Computed values

tungsten tin oxide (WSn3O8) (space group Pmmm, orthorhombic) by DFT (PBEsol) → electronic density of states near the Fermi level (within about 0.4 eV) 0.322 states/eV per atom
Sc6In2CN (space group Fm-3m, cubic), Cd substitutional on In, 1/8 substitution by DFT (PBE) → electronic density of states near the Fermi level (within about 0.4 eV) 0.357 states/eV per atom